DFT results

Q: What does r2SCAN+rVV10 give for Ba2 Mg1 Se5 U1 in Cmc2_1?
A: The E above hull is 22 meV/atom, the cohesive energy of the solid is 4.80 eV per atom and the D_calc is 5.80 g/cm3.